Computed values

Task: estimate the r2SCAN result for Ba2CrN3 [Cmce].
Answer: elastic shear modulus 37 GPa and E 96 GPa

Task: estimate the r2SCAN+rVV10 result for BaCu2Zn3 [Cmcm].
Answer: bulk modulus B0 70 GPa